Compound	Symmetry	Theory	ΔE_coh (DMC − DFT) [eV per atom]
berlinite (AlO4P)	-	diffusion Monte Carlo on cohesion (with LDA's fixed nodes, against r2SCAN)	-0.01
N3O3ScZr3	R-3, rhombohedral	diffusion Monte Carlo on cohesion (with LDA's fixed nodes, against r2SCAN)	0.08
NO2YZr	P6_3cm, hexagonal	diffusion Monte Carlo on cohesion (with LDA's fixed nodes, against r2SCAN)	0.11
C3S2	Cmce, orthorhombic	diffusion Monte Carlo on cohesion (with LDA's fixed nodes, against r2SCAN+rVV10)	-0.15